ordered Hf0.5Zr0.5O2 (#7), Ta_Hf defect, M_tot = 2 μ_B at q = -1, M_tot = 1 μ_B at q = -2 / DD-r2SCAN (remark: one charge is never the lowest (negative U)) / E(-2/-1) - E_VBM: 5.75 eV / E_CBM - E(-2/-1): 0.58 eV
amorphous In-Zn-O with In:Zn = 1:2, O atom (neighbours Zn at 1.97 Å (which has 4 O), Zn at 2.01 Å (4 O), In at 2.15 Å (6 O), Zn at 2.20 Å (4 O); 3.18 Å from the defect) at an O vacancy (charge 0; the missing O was bonded to 2 In and 2 Zn; nearest metals In at 1.7 Å, Zn at 2.1 Å, Zn at 2.4 Å, In at 2.6 Å and Zn at 3.2 Å) / HSE06 ΔSCF on r2SCAN geometries (remark: not checked against measurements; a learned potential made the glass; it may ionize in a larger cell) / O 1s binding energy relative to the average for oxygen in the defect-free film: -0.07 eV
α-quartz silica (#154), Re_Si defect, charge +2, spin 1/2, about C2 symmetry, nucleus: Re with 4 O at 1.77 Å, part of the defect and with the most spin / PBEsol on HSE06 geometries (remark: transition-metal guests' couplings missed their lab check; the orbital term is left out, and may be large) / anisotropic ¹⁸⁷Re hyperfine constant b (A∥ = a + 2b): 194 MHz
amorphous mixed oxide of indium, gallium and zinc in the atomic proportions 5:1:3, Zn atom (bonded to 4 O and 1 H; to 4 O without the defect; 1.98 Å from the defect) at an O vacancy with one H 2.4 Å away (charge -1; as H on metal; the missing O was bonded to 2 In, 1 Ga and 1 Zn; the metals nearest to the vacant site are In at 1.5 Å, In at 1.8 Å, Zn at 2.6 Å, Ga at 2.9 Å and Zn at 3.7 Å) / r²SCAN (remark: such values missed their lab check; a learned potential made the glass; it may ionize in a larger cell; metals trap two of the electrons, and in HSE06 such forms are almost never as stable as charge +1; the sign means little, as η is near 1) / ⁶⁷Zn C_Q: 10.7 MHz / quadrupolar asymmetry parameter ηQ: 0.94
tetragonal strontium titanate, Mg_Ti-V_O, charge +1, spin 1/2, on the O site with 4 Sr and 2 Ti at a mean 2.49 Å, about C1 symmetry, nucleus: Sr with 11 O at 2.60 to 2.84 Å, 2.6 Å from the atom with the most spin / HSE06 (remark: this charge is never the stable one; some of the distortion may be the host's own; the isotropic part lacks core polarization) / ⁸⁷Sr hyperfine principal value A1 (ordered by increasing magnitude): 5.07 MHz / ⁸⁷Sr hyperfine principal value A2 (ordered by magnitude): 5.83 MHz / largest-magnitude principal value of the ⁸⁷Sr hyperfine tensor: 6.50 MHz
NiCp(NO) adsorbed on Al/Ni-terminated NiAl(110) precovered with 4.3 C2H5 per nm², 0.94 nm² cell / rev-vdW-DF2 (remark: the layer rearranges into a higher form than its reference, and a lower one may exist) / total net Bader charge summed over the adsorbate atoms: -1.69 e / change in surface work function after adsorption: -0.56 eV / highest harmonic vibrational frequency of the adsorbate: 3166 cm⁻¹
Si–O bond cleavage in SiH(OSiH3)2–OSiH3 (HSQ cluster model) by HF2⁻ in aqueous solution, extra explicit waters: 3, etchant: 1 M, mechanism: associative / ωB97M-V/SMD//B3LYP-D4 (remark: this method missed its lab check) / Eel(product complex) − Eel(separated reactants): -69.3 kJ/mol
Ge(100)-(2×1) whose dimer atoms each bear one Cl, after 12.5 O per nm² have adsorbed, removal of one surface atom as GeO(g), surface area of 1.28 nm² per cell / rev-vdW-DF2//r2SCAN+rVV10 (remark: not checked against measurements; a rebuilt layer, which a real surface needn't reach; an upper bound) / E_removal (easiest site found, any ligands from the surface): 2.83 eV
amorphous In-Ga-Zn oxide (In:Ga:Zn = 1:2:1), O atom (of a hydroxyl; neighbours Ga at 1.89 Å (which has 5 O), Zn at 2.00 Å (4 O); H at 0.976 Å; 0.98 Å from the defect) at interstitial H (charge +1; as a hydroxyl; nearest metals Ga at 2.4 Å, Zn at 2.6 Å, Ga at 2.7 Å, Ga at 3.3 Å and In at 3.4 Å) / LAK ΔSCF on r2SCAN geometries (remark: a learned potential made the glass; without the cell's charged background, about 0.2 eV higher per unit of positive charge) / O 1s binding energy relative to the average for oxygen in the defect-free film: 2.11 eV
N dangling bond (backed by two Si) with Se in place of the N near the interface of nitrided SiO2 on Si(110), 0.2 angstroms inside the silicon from interface 2 / HSE06 (remark: one site in one model) / total spin moment in charge state 0: 0.00 Bohr magnetons / shortest bond distance from the Se atom, to a neighbouring Si, charge state 0: 2.215 Å / atomic charge of Se in the intrinsic atomic orbital basis, charge state 0: -0.30 e
amorphous Ga-Zn-O with Ga:Zn = 5:1, Ga atom (neighbours O at 1.80, 1.86 and 1.91 Å; H at 1.66 Å; nearest metal Ga at 2.95 Å; 1.6 Å from the defect) at an O vacancy holding one H (charge +1; as H on metal; the missing O was bonded to 3 Ga; nearest metals Ga at 1.6 Å, Ga at 1.9 Å, Ga at 3.0 Å, Ga at 3.2 Å and Ga at 3.6 Å) / LAK ΔSCF on r2SCAN geometries (remark: not checked against measurements; a learned potential made the glass; includes a lasting rearrangement of the glass; without the cell's charged background, about 0.2 eV higher per unit of positive charge) / Ga 2p binding energy relative to the average for gallium in the defect-free film: 0.50 eV
near-interface Ga dangling bond (three N neighbours) with an extra Cl, SiO2 on polar-face Al0.25Ga0.75N, in the Al0.25Ga0.75N layer, 0.6 Å from its metal-polar (0001) boundary with SiO2 (interface 1) / HSE06 (remark: one site in one model; the passivant also bonds to other atoms) / total spin moment in charge state -1: 1 Bohr magnetons / shortest bond distance from the Cl atom, to a neighbouring Al, charge state -1: 2.361 Å / atomic charge of Cl in the intrinsic atomic orbital basis, charge state -1: -0.15 e / largest Hirshfeld atomic magnetic moment, on Ga, in charge state -1: 0.47 Bohr magnetons
S diffusion along the Σ5 (001) twist grain boundary in fcc Cu / RPBE (remark: the same calculation in r2SCAN missed its lab check) / segregation energy, E_seg, with respect to the most stable bulk site in Cu (negative for attraction): -0.57 eV
trinickel aluminide (#221), one He atom captured by the Ni monovacancy, He adjacent to 4 Al and 8 Ni / PBEsol on rescaled r2SCAN geometries (remark: not checked against measurements; run without spin, though r2SCAN would give the crystal moments) / interstitial He–vacancy binding energy without zero-point correction (positive = attractive): 2.17 eV / He–vacancy binding energy (relative to interstitial He, positive for attraction, with r2SCAN ZPE correction): 2.14 eV
gaseous SnFCl3, name: trichlorofluorotin / binary-encounter-Bethe (BEB) theory on G0W0 levels//ωB97X-D3(BJ) (remark: not checked against measurements) / total electron impact ionisation cross-section at 15 eV: 1.11 Å² / total electron impact ionisation cross-section at 20 eV: 4.32 Å² / total electron impact ionisation cross-section at 30 eV: 8.84 Å² / total electron impact ionisation cross-section at 50 eV: 12.7 Å² / total electron impact ionisation cross-section at 70 eV: 13.5 Å² / total electron impact ionisation cross-section at 100 eV: 13.2 Å²
surface reaction HfHNCl_ads → HfHCl_ads + N_ads on HfN(100) terminated by both Hf and N atoms / harmonic transition-state theory on r2SCAN+rVV10//rev-vdW-DF2 (remark: the same calculation in rev-vdW-DF2 missed its lab check on barriers) / decadic logarithm of the forward rate coefficient in s⁻¹ at 200 °C: -20.6 / decadic logarithm of the forward rate coefficient in s⁻¹ at 300 °C: -14.8 / decadic logarithm of the forward rate coefficient in s⁻¹ at 400 °C: -10.7 / log10 of the reverse rate constant in s⁻¹ at 300 °C, per site at unit coverages: 6.9
Be atom occupying an Nb site in amorphous NbN, sample mean, one value per site / r²SCAN (remark: a learned potential made the glass) / magnetic moment of Be: 0 Bohr magnetons / nearest-neighbor distance of Be: 1.68 Å
reaction Si2H6* + Cl* → SiH3SiH2* + HCl* on Si-terminated PtSi(011) (axes b < a < c) precovered with 6.3 Cl per nm², in-plane cell area 1.58 nm² / harmonic transition-state theory on rev-vdW-DF2 (remark: this method missed its lab check on clean surfaces' barriers; the layer rearranges into a higher form than its reference, and a lower one may exist; the barrier may be too high, as the path starts above the reactants' lowest state; the surface itself rearranges) / log10(kf/s⁻¹) at 200 °C, per site at unit coverages: -4.2 / log10(kf/s⁻¹) at 300 °C, per site at unit coverages: -1.4 / log10(kf/s⁻¹) at 400 °C, per site at unit coverages: 0.5
diamond cubic Si (Fd-3m), B on Si's site next to N on Si's site, net spin 0 μB at charge 0 and 1 μB at charge -1 / HISS / generalised configuration coordinate offset ΔQ between the 0 and -1 charge states: 0.78 amu^½ Å / maximum displacement of any atom between the q = 0 and q = -1 geometries: 0.08 Å
CH2CHCHCH2(a) → CH2CHCHCH(a) + H(a) on the Rh(100) facet / r2SCAN+rVV10//rev-vdW-DF2 (remark: not checked against measurements) / ΔE_rxn (species adsorbed separately): -0.07 eV
hydroxylated wurtzite ZnO(0001) with a bridging OH density of 5.6 × 10¹⁴ cm⁻², surface Zn atom (bonded to 3 O, and to O of the adsorbate; 1.2 Å below the adsorbate-free surface's top heavy atom) beside reacted iPrOH (split into C3H7O (on Zn) and H (on O)), coverage 0.92 × 10¹⁴ cm⁻² / r2SCAN ΔSCF on r2SCAN+rVV10 geometries (remark: the slab has an unscreened polarization field; the slab's own field lowers the top's lines by roughly 0.2 eV against the substrate's; its calibration, in a metal, may not carry over; other products may be lower) / EB(Zn 2p3/2) (adsorbate-free surface E_vac = 0, calibrated to one experimental line): 1024.21 eV
solid Pb(C12H28NP2Te2)2 (C12H28NP2Te2 has SMILES CC(C)P(=[Te])(N=P([Te-])(C(C)C)C(C)C)C(C)C), 4 formula units per primitive cell of the C2/c molecular crystal / r2SCAN-D4//rev-vdW-DF2 (remark: the same calculation in rev-vdW-DF2 missed its lab check on differences between like compounds) / electronic energy change on sublimation (no vibrational terms): 202.3 kJ/mol / heat of sublimation at 298 K (approximated as static energy − 2RT): 197.4 kJ/mol / DFT-D4 dispersion term in the electronic sublimation energy: 141.5 kJ/mol
carbon (#227), substitutional vanadium impurity, charge -1, spin 1, about Td symmetry, nucleus: C with 4 C at 1.52 to 1.54 Å, 5.06 Å from the atom with the most spin, mean of 12 alike / r2SCAN on HSE06 geometries / net spin within the atom's Voronoi cell: 0.001 electrons
gas-phase dissociative electron attachment e⁻ + BMe2(CH2SiMe3) → BMe2⁻ + CH2SiMe3 / PBE0-D3(BJ)//ωB97X-D3(BJ) (remark: not checked against measurements) / minimum energy thermochemically required for the reaction at 0 K: 4.49 eV